Simulation summary

When *CH2CCH2 + *O → *CH2CCH + *OH on Ru(10-11) is calculated with rev-vdW-DF2 (remark: this method missed its lab check), the activation barrier with respect to the separately adsorbed reactants is 1.21 eV.
We ran r²SCAN on r²SCAN+rVV10 geometries on a Si atom (bonded to 3 H and Si; one of 2 alike) of gaseous trisilane (Si3H8) (isolated molecule) and found that its Si Bader charge (ground state) is 1.88 e and its Bader charge of Si with the core hole (hole charge included) is 0.89 e.
We ran rev-vdW-DF2//r²SCAN+rVV10 on hexafluoroacetylacetone (enol) adsorbed on bare Si(100), with buckled dimers (p(2×2)) (coverage 0.85 per nm², intact) (remark: the same calculation in r2SCAN+rVV10 missed its lab check) and found that its E_ads (negative for stable adsorption) is -2.76 eV.
We ran LAK on r²SCAN geometries on a Ga atom (bonded to 4 O; 3.85 Å from the defect) at an O vacancy (charge 0; the missing O was bonded to 3 Ga; nearest metals Ga at 1.5 Å, Ga at 1.7 Å, Ga at 2.7 Å, Zn at 3.1 Å and Zn at 3.2 Å) in amorphous GaZnO_x (Ga/Zn = 1/1) (remark: such values missed their lab check; a learned potential made the glass; the sign means little, as η is near 1) and found that its C_Q(⁷¹Ga) is 15.1 MHz.
We ran LAK on r²SCAN geometries on an O atom (bonded to 2 In and 2 Ga; 3.15 Å from the defect) at interstitial H (charge +1; as a hydroxyl; nearest metals Ga at 2.4 Å, Ga at 2.5 Å, In at 2.6 Å, In at 2.9 Å and In at 3.1 Å) in amorphous In-Ga oxide (In:Ga = 1:2) (remark: such values missed their lab check; a learned potential made the glass) and found that its ¹⁷O quadrupole coupling C_Q (eQV_zz/h) is -2.87 MHz.
When pseudomorphic Mo on Ti(0001) (1 monolayer) is calculated with r²SCAN+rVV10 (remark: the slab's magnetism may be an artefact), the work function Φ is 4.79 eV, the closest film–substrate contact to Ti, first film layer is 2.53 angstrom, the magnitude of the topmost atomic layer's Hirshfeld magnetic moment per atom (spin only) is 0.00 μ_B and the top-layer εd relative to EF is 0.26 eV.
When the EI fragmentation pathway MgF + e⁻ → Mg⁺ + F + 2e⁻ (gas phase) is calculated with ωB97M-V//ωB97X-D3(BJ) (remark: not checked against measurements), the thermodynamic threshold (T = 0 K) is 11.95 eV.
We ran a collision-limit estimate on ωB97M-V//PBE0-D3(BJ) on the gas-phase reaction MoF5(NCO) → MoF5 + NCO (remark: not checked against measurements) and found that its upper limit of log10 k∞ (k∞ in s⁻¹) at 200 °C is -3.7, its upper limit of log10 k∞ (k∞ in s⁻¹) at 300 °C is 0.3 and its upper limit of log10 k∞ (k∞ in s⁻¹) at 400 °C is 3.2.
We ran LC-ωPBE-D3(BJ)/SMD//B3LYP-D4 on the aqueous cleavage of the Ge-O bond of GeF3-OGe(OH)3 (a cluster model of GeO2) by HCl (3 further explicit waters, etchant at 1 mol/L, its parts already together, associative path) (remark: this method missed its lab check) and found that its ΔG of adduct intermediate IM4 with respect to the separate reactants at 25 °C is -24.9 kJ mol⁻¹, its Gibbs energy change from the separated reactants to the fifth transition state (Ge–O bond rupture) at 25 °C is -13.2 kJ mol⁻¹ and its relative free energy of the product complex (PC) at 25 °C, with the sum of the isolated reactants set to zero is -26.4 kJ mol⁻¹.
We ran DFT (LDA) on w-GaN:Sc with Sc at 50% of cation sites, located in every other (0001) cation plane (stress-free, Ga24Sc24N48 cell, uniform polarization reversal through the layered hexagonal structure) (remark: not checked against measurements) and found that its ΔEsw (switching barrier) is 81.2 meV per formula unit and its energy difference between the reversed and initial states at fixed dopant positions is 0.2 meV per formula unit.
We ran harmonic transition-state theory on optB88-vdW//rev-vdW-DF2 on CpH(ads) → Cp(ads) + H(ads) on W(110) (remark: the same calculation in rev-vdW-DF2 missed its lab check on barriers) and found that its log10 k_fwd (s⁻¹) at 200 °C is 10.8, its log10 k_fwd (s⁻¹) at 300 °C is 11.2, its log10 k_fwd (s⁻¹) at 400 °C is 11.5, its log10(k_rev/s⁻¹) at 300 °C, per site at unit coverages is 5.3 and its log10 γ at 300 °C, γ = reaction probability per gas-surface collision is 0.0.
When the reaction S(g) → S(surface) on initially bare Mo(100), after adsorbing 15.2 S per nm² (0.79 nm² cell) is calculated with r²SCAN+rVV10 (remark: this method missed its lab check; a rebuilt layer, which a real surface needn't reach; r2SCAN+rVV10's magnetism here may be an artefact), the mean differential reaction energy over the range from zero to this coverage is -5.42 eV.